r2SCAN+rVV10 predicts that one CO molecule in a-C:H with a hydrogen content of 36 at.% (simulation cell C96H54) (bottleneck in one amorphous cell, ringed by 21 C atoms, centred 1.32 Å from the closest atom of the unperturbed matrix, shortest contact d(O–H) = 2.03 Å) (remark: not checked against measurements; the glass is a bond-switching model; for the intact gas, which may also react with the glass) has an activation energy of permeability (peak of the lowest-barrier path across the glass, gas-phase reference) of 1.17 eV, a diffusion activation energy ED (maximum along the most favourable pathway through the glass, measured from the most stable site) of 1.57 eV and a zero-point contribution to the permeation barrier of 0.05 eV.
r2SCAN on r2SCAN+rVV10 geometries predicts that one NH3 molecule in porous low-k organosilicate glass (SiCOH) with two methyl groups per three Si atoms (simulated as Si27C18O45H54) (at the bottleneck of one simulation cell, centered 2.45 Å from the nearest atom of the unperturbed glass, shortest guest–host contact H···H 2.29 Å) (remark: not checked against measurements; the glass is a bond-switching model; the top is approximate, as no saddle converged) has an activation energy of permeability (peak of the lowest-barrier path across the glass, gas-phase reference) of -0.12 eV and a diffusion activation energy ED (maximum along the most favourable pathway through the glass, measured from the most stable site) of 0.18 eV.
rev-vdW-DF2 on r2SCAN+rVV10 geometries predicts that one Kr atom in phosphosilicate glass (PSG) with P:Si = 1:8 (Si32P4O74 model) (in the ring of 11 Si, 1 P and 12 O forming one cell's limiting constriction, whose centre lies 2.07 Å from the nearest atom of the undistorted network, shortest contact 2.65 Å for Kr···O) (remark: not checked against measurements; the glass is a bond-switching model) has an activation energy of permeability (peak of the lowest-barrier path across the glass, gas-phase reference) of 1.52 eV and a diffusion activation energy ED (maximum along the most favourable pathway through the glass, measured from the most stable site) of 1.82 eV.
rev-vdW-DF2 on r2SCAN+rVV10 geometries gives one NO molecule in SiO2 (amorphous, densified) (diffusion bottleneck in a single cell, Si8O8 ring, centred 2.05 Å from the closest atom of the pristine glass, closest O···O contact 2.46 Å) (remark: not checked against measurements; the glass is a bond-switching model; the search can miss sites where the gas takes an electron or reacts) an activation energy of permeability (peak of the lowest-barrier path across the glass, gas-phase reference) of 1.64 eV and a diffusion activation energy ED (maximum along the most favourable pathway through the glass, measured from the most stable site) of 1.71 eV.
PBE0-D3(BJ) on r2SCAN+rVV10 geometries gives one HF molecule in hybrid organosilica glass (SiCOH) with CH2 substituted for one in four bridging oxygens (simulation cell Si32C16O48H32) (closest guest–host pair H···O at 1.59 Å, in one cell's bottleneck, bounded by a ring of 7 Si plus 7 O and centred 2.42 Å from the nearest atom of the glass without the guest) (remark: not checked against measurements; the glass is a bond-switching model) an activation energy of permeability (peak of the lowest-barrier path across the glass, gas-phase reference) of -0.10 eV and a diffusion activation energy ED (maximum along the most favourable pathway through the glass, measured from the most stable site) of 0.44 eV.
PBE0-D3(BJ) on r2SCAN+rVV10 geometries gives one HF molecule in amorphous SiOCN (hydrogen content 11 at.%, cell composition Si40O40N18C10H14) (in the limiting constriction of one cell, whose centre lies 2.16 Å from the nearest atom of the undistorted network, shortest contact 2.16 Å for H···N) (remark: not checked against measurements; the glass is a bond-switching model; for the intact gas, which may also react with the glass; the gas only turns or shifts at the saddle) an activation energy of permeability (peak of the lowest-barrier path across the glass, gas-phase reference) of 0.07 eV and a diffusion activation energy ED (maximum along the most favourable pathway through the glass, measured from the most stable site) of 0.77 eV.
r2SCAN+rVV10 predicts that one He atom in Al2O3 in the amorphous state (closest guest–host pair He···O at 1.96 Å, in one cell's bottleneck, bounded by a ring of 4 Al plus 4 O and centred 1.82 Å from the nearest atom of the glass without the guest) (remark: not checked against measurements; a learned potential made the glass) has an activation energy of permeability (peak of the lowest-barrier path across the glass, gas-phase reference) of 1.99 eV, a diffusion activation energy ED (maximum along the most favourable pathway through the glass, measured from the most stable site) of 1.94 eV and a zero-point contribution to the permeation barrier of 0.10 eV.
PBE0-D3(BJ) on r2SCAN+rVV10 geometries predicts that one triplet O2 molecule in non-crystalline SiCN hydrogenated to 39 at.% H (cell formula Si36N22C28H54) (in the limiting constriction of one cell, whose centre lies 2.02 Å from the nearest atom of the undistorted network, shortest contact 2.09 Å for O···H) (remark: not checked against measurements; the glass is a bond-switching model; the search can miss sites where the gas takes an electron or reacts) has an activation energy of permeability (peak of the lowest-barrier path across the glass, gas-phase reference) of 0.29 eV and a diffusion activation energy ED (maximum along the most favourable pathway through the glass, measured from the most stable site) of 0.39 eV.
r2SCAN on r2SCAN+rVV10 geometries gives one N2 molecule in amorphous SiBCN (hydrogen content 8 at.%, cell composition Si28B24N54C8H10) (at one cell's bottleneck, in a ring of 3 Si, 2 B, 1 C and 4 N atoms, centred 1.17 Å from the nearest atom of the undisturbed glass, closest contact N to N 2.26 Å) (remark: not checked against measurements; the glass is a bond-switching model; for the intact gas, which may also react with the glass; counted from a lower form of the glass) an activation energy of permeability (peak of the lowest-barrier path across the glass, gas-phase reference) of 4.43 eV and a diffusion activation energy ED (maximum along the most favourable pathway through the glass, measured from the most stable site) of 4.32 eV.
r2SCAN+rVV10 predicts that one He atom in fluorosilicate glass (SiOF) with 7% F (modelled as Si36F8O68) (remark: not checked against measurements; the glass is a bond-switching model) has a permeation energy barrier ΔE_perm (top of the easiest pathway through the glass, with the free gas as zero), median value for 5 cells of 0.14 eV, a permeation activation energy EP including zero-point energy (highest point of the easiest path across the glass, gas-phase reference, 5-cell median) of 0.18 eV, an activation energy for diffusion, from the most stable site to the top of the easiest path through the glass (median of 5 cells) of 0.19 eV and an E_top − E_site for diffusion, ZPE included (highest point of the easiest path through the glass above the lowest-energy site, 5-cell median) of 0.21 eV.
r2SCAN+rVV10 gives one NH3 molecule in organosilicate glass (SiCOH) with CH3/Si = 1/3 (Si30C10O55H30 model) (in the limiting constriction of one cell, whose centre lies 1.92 Å from the nearest atom of the undistorted network, shortest contact 2.20 Å for N···H) (remark: not checked against measurements; the glass is a bond-switching model) an activation energy of permeability (peak of the lowest-barrier path across the glass, gas-phase reference) of -0.09 eV, a diffusion activation energy ED (maximum along the most favourable pathway through the glass, measured from the most stable site) of 0.29 eV and a zero-point contribution to the permeation barrier of 0.06 eV.
rev-vdW-DF2 on r2SCAN+rVV10 geometries gives one He atom in ZrO2 in the amorphous state (closest guest–host pair He···O at 2.03 Å, in one cell's bottleneck, bounded by a ring of 4 Zr plus 4 O and centred 1.55 Å from the nearest atom of the glass without the guest) (remark: not checked against measurements; a learned potential made the glass; bonds of the glass change) an activation energy of permeability (peak of the lowest-barrier path across the glass, gas-phase reference) of 1.84 eV and a diffusion activation energy ED (maximum along the most favourable pathway through the glass, measured from the most stable site) of 1.46 eV.
rev-vdW-DF2 on r2SCAN+rVV10 geometries predicts that one H2O molecule in non-crystalline SiOₓ of composition x = 1.5 (Si44O66 cell) (remark: not checked against measurements; the glass is a bond-switching model) has a permeation energy barrier ΔE_perm (top of the easiest pathway through the glass, with the free gas as zero), median value for 5 cells of 0.37 eV and an activation energy for diffusion, from the most stable site to the top of the easiest path through the glass (median of 5 cells) of 0.95 eV.
r2SCAN+rVV10 predicts that one N2 molecule in Si4O5N2 in the amorphous state (in the bottleneck ring (7 Si, 3 N, 4 O) of one supercell, centered 2.13 Å from the nearest atom of the undistorted network, nearest contact 2.53 Å (N···O)) (remark: not checked against measurements; a learned potential made the glass) has an activation energy of permeability (peak of the lowest-barrier path across the glass, gas-phase reference) of 1.14 eV, a diffusion activation energy ED (maximum along the most favourable pathway through the glass, measured from the most stable site) of 1.24 eV and a zero-point contribution to the permeation barrier of 0.06 eV.
r2SCAN+rVV10 predicts that one Ne atom in HfO2 in the amorphous state (closest guest–host pair Ne···O at 2.12 Å, in one cell's bottleneck, bounded by a ring of 4 Hf plus 4 O and centred 1.47 Å from the nearest atom of the glass without the guest) (remark: not checked against measurements; a learned potential made the glass; bonds of the glass change) has an activation energy of permeability (peak of the lowest-barrier path across the glass, gas-phase reference) of 2.88 eV, a diffusion activation energy ED (maximum along the most favourable pathway through the glass, measured from the most stable site) of 2.84 eV and a zero-point contribution to the permeation barrier of 0.05 eV.
r2SCAN on r2SCAN+rVV10 geometries predicts that one H2 molecule in Ta2O5 in the amorphous state (closest guest–host pair H···O at 1.86 Å, in one cell's bottleneck, bounded by a ring of 8 Ta plus 8 O and centred 1.5 Å from the nearest atom of the glass without the guest) (remark: not checked against measurements; a learned potential made the glass; bonds of the glass change; a lower path may be missing; the top is approximate, as no saddle converged) has an activation energy of permeability (peak of the lowest-barrier path across the glass, gas-phase reference) of 1.17 eV and a diffusion activation energy ED (maximum along the most favourable pathway through the glass, measured from the most stable site) of 1.14 eV.